Computed values

Q: What does PET-OMAD-S (machine-learned potential) give for MgCdTe2 (R3m) (-2% uniaxial strain along [0001])?
A: The energy relative to the unstrained cell is 1.738 meV/atom and the uniaxial stress, positive in tension is -0.831 GPa.

Q: What does r2SCAN+D3(BJ) give for As₂TeSeCl₂ (P1̄, no. 2) (remark: doubtful)?
A: The static dielectric constant is 47.6.

Q: What does DFT (r2SCAN) give for RuPSe (P2₁/c, no. 14) (+2.25% biaxial strain in the (001) plane, other dimensions held)?
A: The energy relative to the unstrained cell is 21.01 meV/atom and the mean in-plane stress, positive in tension is 8.604 GPa.

Q: What does vdW-DF-cx give for CaCdBi₂S₄Br₂ (C2/m, no. 12) (remark: doubtful: it includes the strain energy of another functional's geometry)?
A: The energy of mixing from CaBiS2Br and CdBiS2Br in the C2/m structure is -15.18 meV/atom.

Q: What does MACE-MPA-0 (machine-learned potential) give for ZnCd₂O₃ (Cc, no. 9) (remark: without LO-TO splitting)?
A: The highest zone-center phonon frequency is 473 cm-1.

Task: estimate the evGW0@r2SCAN result for NaLiSrSiO4 (I-4) (-2% biaxial strain in the (001) plane).
Answer: calculated smallest direct gap 8.001 eV

Task: estimate the DFT (r2SCAN) result for Ti₂S (P6₃/mmc, no. 194) (on the lattice of Hf2S).
Answer: density of states within about 0.2 eV of the Fermi level 0.938 states/eV per atom

Q: What does DFT (PBEsol) give for HfMo5Ga2 (P-4m2)?
A: The density of states within about 0.2 eV of the Fermi level is 0.584 states/eV per atom, the shear modulus (Hill average) is 106.3 GPa, the Young's modulus (Hill average) is 274.5 GPa, the elastic constant C11 is 419.6 GPa, the elastic constant C12 is 125.3 GPa and the elastic constant C13 is 126.8 GPa.